Relaxed structures from a DFT study of P on B's site at the B core of the 30° Shockley partial in BAs (F-43m)

They can include metastable forms and reference structures, such as a clean host or a free molecule. Learned potentials proposed many of the starting structures, and made any amorphous part.

The defect in the dipole's cell (As288B287P, charge -2), relaxed in r2SCAN:
576
Lattice="18.0959 -16.6167 0.8433 17.1672 16.6167 -0.6945 0 0 13.5337" pbc="T T T"
As 10.559 7.962 -0.276
B 12.54 8.638 -0.16
B 24.264 8.649 -0.206
B 14.578 3.104 -0.058
B 20.441 3.112 -0.053
As 14.531 5.176 -0.112
As 20.4 5.18 -0.093
B 16.487 5.866 -0.089
B 22.338 5.881 -0.137
As 16.475 7.937 -0.095
As 22.325 7.944 -0.142
B 18.43 8.628 -0.091
As 12.57 10.721 -0.124
As 18.444 10.7 -0.062
B 14.549 11.397 -0.061
B 20.395 11.392 -0.086
As 18.507 2.414 -0.025
As 14.626 13.47 0.03
As 20.433 13.465 -0.03
B 16.583 14.167 0.031
As 10.869 -0.376 0.149
B 12.781 0.329 0.077
B 10.936 -2.457 0.249
B 9.055 -5.266 0.398
B 26.611 -5.106 0.402
As 9.039 -3.225 0.392
As 7.1 -5.919 0.505
B 5.21 -2.461 0.616
As 5.294 -0.364 0.743
B 3.376 0.343 0.817
P 28.596 -2.516 1.017
As 34.775 -0.355 0.995
B 32.861 0.353 1.049
As 3.562 2.427 1.007
B 5.573 3.098 1.081
As 5.606 5.185 1.149
As 28.869 -0.205 1.224
B 29.114 3.181 1.313
As 29.139 5.232 1.334
B 7.592 5.865 1.309
B 25.252 5.917 1.447
B 9.578 8.705 1.366
As 9.647 2.355 1.497
As 27.173 2.53 1.494
As 11.567 5.172 1.492
As 23.321 5.197 1.54
As 13.528 7.943 1.549
As 25.242 7.967 1.455
As 21.43 2.422 1.637
B 11.604 3.091 1.562
B 23.356 3.13 1.576
As 17.473 5.175 1.612
B 13.533 5.866 1.56
B 19.42 5.868 1.601
As 19.405 7.936 1.595
B 15.495 8.629 1.595
B 21.35 8.629 1.564
As 15.519 10.703 1.632
As 21.357 10.693 1.587
B 17.48 11.396 1.644
As 8.046 -0.54 1.732
As 19.591 -0.349 1.749
As 25.38 -0.292 1.717
B 21.522 0.35 1.711
As 15.575 2.411 1.658
B 17.518 3.105 1.655
As 17.536 13.47 1.715
B 19.486 14.167 1.692
As 13.748 -0.357 1.796
B 9.866 0.302 1.814
B 15.676 0.34 1.76
As 15.796 -14.173 1.869
B 17.753 -13.474 1.856
As 17.799 -11.403 1.912
B 19.761 -10.713 1.925
As 19.776 -8.639 1.945
B 15.864 -7.946 1.946
As 15.844 -5.877 1.932
B 17.789 -5.186 1.914
As 11.904 -3.133 1.946
As 17.738 -3.114 1.863
As 23.619 -3.092 1.92
B 13.831 -2.431 1.879
B 19.678 -2.421 1.851
B 25.54 -2.358 1.907
B 13.915 -10.7 1.967
As 13.918 -8.636 1.981
B 21.739 -7.95 1.981
As 21.725 -5.872 1.955
B 11.944 -5.203 1.988
B 23.684 -5.17 2.008
As 25.703 -8.644 2.12
B 10.025 -7.972 2.078
As 10.014 -5.919 2.083
B 8.076 -2.526 2.099
As 27.693 -5.784 2.166
B 6.129 -5.237 2.225
B 27.145 0.575 2.193
As 6.149 -3.181 2.265
B 29.73 -5.191 2.423
As 2.407 -0.355 2.505
B 6.349 0.31 2.464
B 31.908 -2.43 2.637
B 0.482 0.348 2.562
As 30.02 -3.138 2.693
As 31.943 -0.347 2.744
B 30.059 0.356 2.833
As 6.56 2.377 2.777
As 30.092 2.46 2.949
As 8.582 5.141 3.049
B 28.167 5.928 3.044
B 8.58 3.032 3.09
B 26.204 3.29 3.147
As 26.206 5.295 3.138
B 10.556 5.865 3.142
As 10.561 7.969 3.105
B 22.344 5.879 3.245
As 22.327 7.942 3.241
B 12.546 8.628 3.233
B 24.271 8.636 3.178
As 12.619 2.399 3.302
As 24.321 2.46 3.271
B 14.571 3.101 3.326
B 20.448 3.109 3.329
As 14.528 5.174 3.272
As 20.404 5.179 3.29
B 16.485 5.865 3.295
As 16.475 7.936 3.29
B 18.43 8.628 3.293
As 12.579 10.706 3.275
As 18.447 10.7 3.324
B 14.56 11.395 3.339
B 20.397 11.393 3.3
As 22.469 -0.336 3.437
B 18.605 0.342 3.435
B 24.355 0.37 3.367
As 18.511 2.414 3.357
As 20.44 13.467 3.358
As 18.713 -14.177 3.532
B 16.749 -2.423 3.542
As 10.816 -0.376 3.533
As 16.67 -0.351 3.461
B 12.745 0.327 3.474
As 14.688 13.47 3.463
B 16.624 14.168 3.457
B 14.858 -13.463 3.59
B 20.69 -13.481 3.551
As 14.884 -11.395 3.637
As 20.74 -11.407 3.614
B 16.834 -10.707 3.614
As 16.842 -8.636 3.633
B 18.795 -7.947 3.632
As 18.778 -5.875 3.614
B 14.862 -5.187 3.622
B 20.73 -5.184 3.628
As 14.814 -3.118 3.575
As 20.676 -3.112 3.568
B 10.918 -2.449 3.638
B 22.618 -2.407 3.576
B 22.719 -10.724 3.672
As 22.738 -8.638 3.687
B 12.942 -7.946 3.683
As 12.923 -5.883 3.671
As 24.719 -5.842 3.731
As 26.748 -3.015 3.689
As 11.001 -8.641 3.751
B 24.713 -7.941 3.778
B 9.041 -5.232 3.796
B 26.7 -5.113 3.817
As 9.009 -3.173 3.79
As 7.1 -5.922 3.891
B 5.216 -2.459 4.003
B 27.227 0.56 4.009
As 5.324 -0.371 4.128
B 28.819 -2.391 4.198
B 3.403 0.341 4.199
As 34.78 -0.353 4.408
As 3.565 2.426 4.387
As 28.997 -0.315 4.453
B 32.856 0.359 4.466
B 5.566 3.106 4.458
As 5.603 5.186 4.532
As 27.214 2.513 4.723
B 29.135 3.193 4.66
As 29.146 5.238 4.703
B 7.587 5.858 4.693
B 9.571 8.673 4.762
As 9.624 2.349 4.877
B 11.59 3.083 4.945
As 11.561 5.167 4.875
As 23.319 5.199 4.933
B 13.531 5.858 4.947
B 25.25 5.921 4.861
As 13.528 7.933 4.936
As 25.241 7.97 4.861
B 21.349 8.627 4.947
As 25.517 -0.28 4.984
As 15.573 2.41 5.039
As 21.427 2.423 5.029
B 17.517 3.104 5.036
B 23.351 3.133 4.967
As 17.472 5.174 4.994
B 19.419 5.867 4.982
As 19.404 7.934 4.978
B 15.495 8.622 4.982
As 15.522 10.695 5.02
As 21.355 10.69 4.973
B 17.485 11.391 5.033
As 19.584 -0.348 5.147
B 15.676 0.339 5.137
B 21.508 0.35 5.117
As 17.559 13.465 5.115
B 19.501 14.165 5.089
B 17.757 -13.472 5.244
As 17.738 -3.114 5.245
B 19.679 -2.421 5.235
As 13.747 -0.358 5.171
B 9.791 0.297 5.199
As 15.799 -14.169 5.264
As 17.802 -11.401 5.296
B 13.919 -10.695 5.344
B 19.766 -10.71 5.308
As 19.782 -8.635 5.326
B 15.865 -7.944 5.328
As 15.845 -5.877 5.313
As 21.741 -5.865 5.336
B 17.789 -5.185 5.296
As 11.899 -3.132 5.325
As 23.687 -3.078 5.293
B 13.827 -2.431 5.26
B 25.67 -2.342 5.299
As 13.92 -8.634 5.361
B 21.748 -7.945 5.362
B 11.943 -5.202 5.371
B 23.709 -5.161 5.386
As 25.699 -8.656 5.507
B 10.025 -7.971 5.463
As 10.012 -5.918 5.464
B 8.057 -2.524 5.53
As 27.683 -5.84 5.571
B 6.126 -5.241 5.611
As 6.14 -3.187 5.657
B 29.673 -5.191 5.784
B 6.267 0.325 5.846
As 29.73 -3.107 5.901
As 8.078 -0.533 5.92
As 2.421 -0.356 5.886
B 0.506 0.351 5.944
B 31.732 -2.435 5.964
As 31.819 -0.341 6.137
B 29.866 0.386 6.225
As 6.537 2.384 6.16
As 30.036 2.466 6.333
As 8.576 5.133 6.435
B 28.176 5.904 6.422
B 8.569 3.024 6.474
B 26.267 3.116 6.513
As 26.242 5.199 6.512
B 10.552 5.853 6.529
As 10.555 7.951 6.492
As 24.345 2.441 6.644
B 22.337 5.881 6.629
As 22.324 7.943 6.625
B 12.534 8.631 6.607
B 24.263 8.648 6.563
As 12.554 10.714 6.638
B 24.506 0.381 6.715
As 12.62 2.395 6.683
As 18.506 2.414 6.738
B 14.572 3.1 6.709
B 20.44 3.113 6.711
As 14.528 5.17 6.656
As 20.399 5.18 6.673
B 16.485 5.862 6.68
As 16.474 7.933 6.675
B 18.43 8.624 6.679
As 18.445 10.695 6.711
B 14.534 11.395 6.706
B 20.395 11.389 6.688
As 16.663 -0.352 6.84
As 22.551 -0.337 6.796
B 18.588 0.342 6.816
As 14.59 13.47 6.795
As 20.438 13.462 6.751
B 16.564 14.167 6.807
As 18.721 -14.176 6.917
B 20.693 -13.479 6.933
As 20.691 -3.108 6.938
B 16.742 -2.425 6.919
B 22.65 -2.408 6.944
As 10.842 -0.375 6.921
B 12.77 0.324 6.858
B 14.83 -13.469 6.976
As 14.874 -11.399 7.021
As 20.741 -11.406 6.997
B 16.829 -10.709 6.997
As 16.84 -8.638 7.014
B 18.796 -7.947 7.013
As 18.78 -5.874 6.993
B 14.861 -5.191 7.003
B 20.736 -5.182 7.006
As 14.811 -3.121 6.952
B 10.922 -2.455 7.025
B 22.717 -10.723 7.055
As 11.002 -8.659 7.129
As 22.735 -8.639 7.071
B 12.942 -7.955 7.065
As 12.923 -5.89 7.051
As 24.709 -5.848 7.12
As 26.69 -3.012 7.138
B 24.708 -7.947 7.163
B 9.051 -5.264 7.189
B 26.684 -5.124 7.211
As 9.024 -3.22 7.181
As 7.098 -5.922 7.276
B 5.21 -2.463 7.394
As 5.274 -0.365 7.517
B 28.713 -2.377 7.571
B 3.37 0.345 7.604
As 34.77 -0.354 7.759
B 32.855 0.351 7.812
As 3.555 2.43 7.778
B 5.557 3.111 7.845
As 28.857 -0.299 7.945
As 5.597 5.188 7.919
B 29.113 3.18 8.075
As 29.139 5.229 8.098
B 7.583 5.855 8.078
B 9.565 8.663 8.146
B 25.252 5.912 8.213
As 25.244 7.96 8.221
As 9.628 2.346 8.264
As 27.178 2.518 8.257
B 11.596 3.077 8.329
B 23.352 3.132 8.337
As 11.56 5.161 8.259
As 23.32 5.197 8.304
B 13.529 5.859 8.327
As 13.52 7.937 8.314
B 21.349 8.622 8.332
As 15.577 2.41 8.422
As 21.427 2.423 8.399
B 17.519 3.104 8.421
As 17.473 5.173 8.378
B 19.419 5.865 8.367
As 19.404 7.931 8.363
B 15.488 8.625 8.362
As 15.504 10.701 8.396
As 21.353 10.684 8.358
B 17.467 11.392 8.411
As 19.586 -0.349 8.507
As 25.386 -0.292 8.494
B 15.688 0.338 8.522
B 21.516 0.352 8.47
As 17.511 13.467 8.482
B 19.467 14.165 8.464
As 15.793 -14.174 8.637
B 17.752 -13.474 8.622
As 17.73 -3.116 8.615
B 13.837 -2.434 8.642
B 19.665 -2.423 8.599
As 13.768 -0.36 8.552
B 9.832 0.295 8.618
As 17.798 -11.403 8.677
B 13.914 -10.701 8.731
B 19.761 -10.713 8.69
As 13.918 -8.638 8.745
As 19.776 -8.639 8.709
B 21.74 -7.95 8.746
B 15.863 -7.947 8.71
As 15.843 -5.879 8.693
As 21.727 -5.872 8.72
B 17.786 -5.187 8.674
As 11.912 -3.141 8.706
As 23.639 -3.092 8.687
B 25.597 -2.358 8.727
B 10.032 -7.992 8.841
As 10.026 -5.949 8.843
B 11.95 -5.212 8.753
B 23.688 -5.171 8.773
As 25.693 -8.662 8.893
B 8.067 -2.575 8.921
B 27.158 0.562 8.94
As 27.671 -5.854 8.957
B 6.125 -5.251 8.996
As 6.135 -3.199 9.045
B 29.661 -5.2 9.159
As 8.063 -0.565 9.22
B 6.248 0.327 9.224
As 29.696 -3.121 9.257
B 31.709 -2.445 9.335
As 2.378 -0.356 9.274
B 0.46 0.348 9.328
As 31.898 -0.359 9.491
As 6.537 2.389 9.544
B 30.018 0.339 9.573
As 30.076 2.444 9.709
As 8.575 5.135 9.819
B 28.168 5.917 9.81
B 8.575 3.028 9.859
B 26.201 3.282 9.906
As 26.205 5.288 9.903
B 10.553 5.852 9.913
As 10.551 7.95 9.877
B 24.271 8.623 9.945
As 24.312 2.463 10.03
As 14.53 5.175 10.038
B 22.343 5.874 10.012
As 22.327 7.935 10.008
B 12.53 8.628 9.99
As 12.547 10.709 10.018
B 24.331 0.378 10.123
As 12.631 2.4 10.066
As 18.512 2.413 10.122
B 14.579 3.103 10.092
B 20.447 3.108 10.094
As 20.404 5.176 10.056
B 16.486 5.864 10.061
As 16.472 7.936 10.055
B 18.427 8.625 10.059
As 18.44 10.696 10.088
B 14.525 11.393 10.093
B 20.39 11.388 10.066
As 20.423 13.461 10.123
As 16.677 -0.352 10.225
As 22.448 -0.336 10.194
B 12.802 0.329 10.232
B 18.608 0.342 10.199
As 14.571 13.469 10.179
B 16.548 14.166 10.194
As 18.704 -14.178 10.301
B 20.681 -13.479 10.32
As 14.82 -3.121 10.337
As 20.639 -3.116 10.307
B 16.752 -2.425 10.303
B 22.558 -2.411 10.305
As 10.901 -0.38 10.304
B 14.845 -13.47 10.355
As 14.878 -11.401 10.403
As 20.733 -11.407 10.382
B 16.828 -10.711 10.38
B 22.71 -10.727 10.442
As 16.837 -8.641 10.398
B 12.945 -7.953 10.449
B 18.789 -7.951 10.396
As 12.929 -5.89 10.437
As 18.768 -5.88 10.376
B 14.866 -5.191 10.387
B 20.715 -5.189 10.386
B 10.941 -2.468 10.406
As 11.006 -8.655 10.517
As 22.727 -8.644 10.456
B 24.7 -7.953 10.547
As 24.693 -5.857 10.503
As 26.64 -3.032 10.508
B 9.062 -5.302 10.558
B 26.667 -5.136 10.588
As 9.052 -3.273 10.552
As 7.103 -5.94 10.657
B 5.195 -2.463 10.767
B 27.203 0.548 10.766
B 28.689 -2.397 10.943
As 5.24 -0.361 10.891
B 3.346 0.35 10.977
As 34.749 -0.356 11.168
As 28.959 -0.33 11.211
B 32.824 0.345 11.222
As 3.551 2.432 11.16
B 5.561 3.104 11.234
As 5.597 5.184 11.303
B 29.124 3.182 11.423
As 27.199 2.502 11.488
As 29.142 5.229 11.471
B 7.583 5.854 11.463
B 9.561 8.667 11.53
As 9.649 2.358 11.647
As 11.567 5.17 11.642
B 25.25 5.915 11.627
As 25.243 7.962 11.628
As 25.464 -0.283 11.734
B 11.61 3.09 11.712
B 23.347 3.133 11.731
As 23.318 5.198 11.699
B 13.533 5.864 11.71
B 19.42 5.866 11.749
As 13.525 7.941 11.698
As 19.404 7.934 11.744
B 15.492 8.627 11.743
B 21.349 8.625 11.712
As 21.354 10.688 11.736
As 15.58 2.411 11.806
As 21.424 2.423 11.795
B 17.521 3.105 11.804
As 17.474 5.175 11.76
As 15.513 10.7 11.776
B 17.474 11.392 11.79
B 19.476 14.165 11.84
As 13.773 -0.36 11.94
As 19.578 -0.349 11.915
B 15.693 0.339 11.906
B 21.5 0.351 11.883
As 17.526 13.465 11.856
As 15.784 -14.179 12.027
B 17.745 -13.478 12.012
As 17.733 -3.116 12.01
As 23.547 -3.094 12.01
B 13.843 -2.434 12.027
B 19.668 -2.423 11.996
B 25.434 -2.354 11.987
As 8.079 -0.569 11.973
B 9.899 0.307 11.97
As 17.793 -11.406 12.063
B 13.915 -10.701 12.111
B 19.756 -10.716 12.076
As 13.918 -8.638 12.129
As 19.77 -8.642 12.093
B 21.732 -7.954 12.13
B 15.863 -7.947 12.095
As 15.843 -5.879 12.081
As 21.712 -5.878 12.099
B 11.952 -5.213 12.138
B 17.786 -5.187 12.062
B 23.662 -5.174 12.144
As 11.919 -3.143 12.094
B 10.032 -7.991 12.231
As 10.027 -5.949 12.233
B 8.083 -2.579 12.248
As 25.689 -8.662 12.277
As 27.653 -5.847 12.338
B 6.127 -5.245 12.372
As 6.14 -3.189 12.414
B 29.653 -5.222 12.551
As 29.718 -3.153 12.598
B 6.314 0.309 12.578
B 31.704 -2.439 12.746
As 2.392 -0.357 12.656
B 0.484 0.349 12.707
As 31.807 -0.348 12.91
As 6.56 2.376 12.923
B 29.856 0.369 12.983
As 30.027 2.462 13.098
B 8.586 3.027 13.243
As 8.582 5.138 13.201
B 28.175 5.902 13.194
B 26.261 3.115 13.28
As 26.24 5.199 13.28
B 10.558 5.861 13.296
As 24.338 2.442 13.409
B 24.492 0.384 13.48
As 12.629 2.402 13.451
As 16.665 -0.352 13.616
As 22.538 -0.338 13.563
B 18.59 0.341 13.59
As 18.713 -14.178 13.683
B 14.824 -13.476 13.742
B 20.686 -13.479 13.705
As 14.816 -3.121 13.727
As 20.666 -3.109 13.709
As 26.369 -3.008 13.696
B 16.749 -2.425 13.694
B 22.606 -2.411 13.708
As 14.87 -11.403 13.788
As 20.735 -11.408 13.766
B 16.825 -10.713 13.765
B 22.711 -10.729 13.826
As 16.837 -8.64 13.783
As 22.724 -8.647 13.839
B 12.942 -7.956 13.835
B 18.791 -7.95 13.782
As 12.925 -5.89 13.824
As 18.773 -5.877 13.763
B 14.863 -5.191 13.774
B 20.725 -5.184 13.776
As 11.002 -8.66 13.904
B 24.691 -7.953 13.928
As 24.674 -5.86 13.88
